## Hf₄ZrFe₅ in P4/mmm
DFT (PBEsol) results
formation enthalpy: -0.33 eV/atom

## C11b NbSi2 in I4/mmm, +2.25% shear strain between [100] and [001]
DFT (PBEsol) results
electronic DOS in a window of about ±0.2 eV centered on the Fermi energy: 0.313 states/eV per atom
avg. Fermi velocity vF: 6.752 10⁵ m/s
elastic strain energy: 4.100 meV atom⁻¹
shear stress τ: 4.136 GPa

## Co2PtPd in P4/mmm, +0.5% uniaxial strain along [001]
DFT (PBEsol) results
mean transverse normal strain: -0.160 %

## Pt₂ZrTeSe₅ in Cm
WC results
formation enthalpy: -0.60 eV/atom

## V₃MnAl₂C₂ in P3m1
PBEsol+DMFT results
calculated bandgap: 0.00 eV

## ZrTiAg₈ in C2/m
DFT (PBEsol) results
bulk modulus B: 123 GPa

## MgCd₂HgS₄ in I4̄2m, uniaxial strain ∥ [100]: +1.6%, transverse dimensions constant
hybrid DFT (HSE06) results
calculated minimum direct energy gap: 2.161 eV
median optical transition energy: 6.947 eV
elastic strain energy: 1.215 meV atom⁻¹
stress along the uniaxial loading direction (positive for tension): 1.153 GPa

## VPtSe3Te in Cm
OFR2 results
magnetic moment: 0.17 μB/atom

## L12 VRh₃, ε_biax = +1.6% in the (001) plane, all other strains zero
vdW-DF-C09 results
remark: doubtful: the average over energy may be far from the value at the Fermi level itself, and can even change the other way
electronic DOS in a window of about ±0.2 eV centered on the Fermi energy: 0.625 states/eV per atom

## Ti3RuZn2 in P4/mmm
MACE-MPA-0 (machine-learned potential) results
single-crystal elastic constant C44: 82.11 GPa
Hill-averaged Poisson ratio: 0.295
speed of sound (longitudinal, polycrystalline): 5.667 km s⁻¹
transverse sound velocity vt of the polycrystalline aggregate: 3.058 km s⁻¹
Debye temperature from elastic constants: 410.3 K

## B₇N₄P₃ in I4̄m2
GFN1-xTB (tight binding) results
remark: doubtful
hole conductivity effective mass (directional harmonic mean): 0.519 m₀

## BGa₃Al₃Sb₇ in R3m
DFT (r2SCAN) results
crystallographic density Dx: 4.939 g/cm3
avg. NN distance rNN: 2.584 Å
a-axis length: 4.274 Å
lattice parameter c: 73.52 Å
mean distance d_avg of the 4 nearest atoms from the B site: 2.492 Å

## Pu₂Pd₂In in P4/mbm
PBEsol+SOC results
remark: not the ground state
electronic DOS in a window of about ±0.2 eV centered on the Fermi energy: 2.781 states/eV per atom
maximum site-projected spin moment: 4.685 Bohr magnetons
maximum absolute m_orb over all atomic sites: 2.697 Bohr magnetons

## Ag₁₂Ga₃Sn in P4/mmm
PET-OMat-S (machine-learned potential) results
remark: without LO-TO splitting
highest Γ-point phonon frequency: 150 cm-1

## Cd₄Zn₄Se₇Te in P3m1
GW (G0W0@r²SCAN) results
calculated minimum direct energy gap: 0.866 eV

## V₃CP in Cmcm
EV93 results
electronic DOS in a window of about ±0.2 eV centered on the Fermi energy: 0.738 states/eV per atom

## TiMnCoGa in F4̄3m, (001) plane strained biaxially by -0.8%
PBEsol+SOC results
electronic DOS in a window of about ±0.2 eV centered on the Fermi energy: 1.060 states/eV per atom
maximum site-projected spin moment: 0.903 Bohr magnetons
maximum absolute m_orb over all atomic sites: 0.044 Bohr magnetons

## trirutile Ta₂VO₆, (100) plane strained biaxially by -1%
DFT (r2SCAN) results
remark: not the ground state
calculated bandgap: 0.29 eV

## B₂SbAs in Cm, 56% unlike-species pairs, Cm ordering
DFT (r2SCAN) results
formation enthalpy: 0.17 eV/atom

## tetragonal scheelite bismuth vanadate in I4₁/a
WC results
calculated bandgap: 2.12 eV

## Hf₂V₃Fe in R3̄m
MACE-MPA-0 (machine-learned potential) results
formation enthalpy: -0.16 eV/atom

## selenium in C2/m
DFT (LDA) results
avg. Fermi velocity vF: 6.423 10⁵ m/s

## Mg₄La₂PtCd in Amm2
DFT (PBEsol) results
electronic DOS in a window of about ±0.2 eV centered on the Fermi energy: 0.641 states/eV per atom
Voigt–Reuss–Hill shear modulus: 24.19 GPa
aggregate Young's modulus Y (VRH): 62.99 GPa
Hill-averaged Poisson ratio: 0.302
speed of sound (longitudinal, polycrystalline): 3.821 km s⁻¹
transverse sound velocity vt of the polycrystalline aggregate: 2.035 km s⁻¹

## LiCd₂ScTe₄ in I4̄2m
DFT (PBEsol) results
calculated minimum direct energy gap: 1.715 eV